Calculated properties

At the B3LYP-D4/C-PCM level, Si-H bond oxidation by H₂O₂ with F⁻ ions in aqueous solution, SiH₂(GeH₃)-H cluster model of SiGe (extra explicit H2O: 3, etchant: 1 M and preassociated, oxidation: multistep) (remark: this method missed its lab check) shows a Gibbs energy rise at 25 °C (between the two points that set ωB97M-V's barrier) of 117.3 kJ/mol.
At the HSE06 on r2SCAN geometries level, an H atom (neighbours In at 1.86 Å (which has 5 O), Zn at 1.97 Å (3 O); nearest O at 2.82 and 2.92 Å) at an O vacancy holding two H (charge +2; as one H on metal and a hydroxyl; the missing O was bonded to 2 In and 2 Zn; nearest metals In at 1.9 Å, Zn at 2.1 Å, Zn at 2.2 Å, In at 2.6 Å and Zn at 3.7 Å) in a-InGaZnO (In:Ga:Zn = 5:1:3) (remark: such values missed their lab check, which had only other elements; a learned potential made the glass) shows a quadrupole coupling C_Q of ²H of 0.050 MHz and a field-gradient asymmetry η of 0.10.
According to r2SCAN on HSE06 geometries, substitutional Mg on the Si site (MgSi) in 3C-silicon carbide in F4̄3m (3C polytype, q = +1, S = 3/2, ~Td) (remark: such values missed their lab check; not corrected for spin contamination; values under 150 MHz may be the supercell's) has a zero-field splitting D (spin-spin part only) of 0.00 MHz and a size of the zero-field splitting E (spin-spin part only) of 0.00 MHz.
At the r2SCAN on r2SCAN+rVV10 geometries level, a free-standing (001) slab of monoclinic (P21/c) ZrO₂ with 6 cation layers (2×1 cell with bare faces: 1 Hf substituted for Zr, 54 Å² cell, dopant layer = 2nd cation layer from the surface) (remark: the same calculation in r2SCAN+rVV10 missed its lab check) shows a segregation energy from the film's middle (negative if favorable) of -0.025 eV per Hf.
At the r2SCAN+rVV10 level, the etch step (*Si)2SnF2 → the surface without it + SnF2(g) (SnF2 leaving; once the site has reacted with 1 F2; Sn in place of the reacting Si atom) on F/Si(100)-(2×1) with F-Si-Si-F dimers (simulation cell of 1.18 nm²) (remark: the saddle covers only a later part of the step; the saddle may be that of another motion) shows a zero-point correction to the activation barrier of -0.07 eV.
According to r2SCAN-D4//ωB97X-D3(BJ), the gas-phase dissociative electron attachment e⁻ + Y(OAc)3 → Y(OAc)2⁻ + OAc (remark: not checked against measurements) has a thermochemical threshold energy at 0 K of 5.44 eV.
At the HSE06 on r2SCAN geometries level, an O atom (neighbours Zn at 1.99 Å (which has 4 O), In at 2.15 Å (5 O), In at 2.15 Å (5 O), In at 2.17 Å (6 O); 2.56 Å from the defect) at an O vacancy (charge 0; the missing O was bonded to 4 In; nearest metals In at 1.8 Å, In at 2.1 Å, In at 2.4 Å, In at 2.6 Å and In at 3.8 Å) in a-InGaZnO (In:Ga:Zn = 3:1:1) (remark: such values missed their lab check; a learned potential made the glass) shows a quadrupole coupling C_Q of ¹⁷O of 2.71 MHz and a field-gradient asymmetry η of 0.35.
According to RPBE on rescaled r2SCAN geometries, the bound Br–vacancy pair, with the vacancy on the W site, in tungsten mononitride (WN) in Pm3̄m (Br in a W vacancy surrounded by 3 W and 7 N, N host atoms displaced from ideal sites, vacancy creation included, Br supplied by HBr decomposition to H₂, removed W to pure W) (remark: not checked against measurements) has a solution energy (without zero-point energy) of 5.49 eV and a solution energy (with zero-point energy from r2SCAN) of 5.50 eV.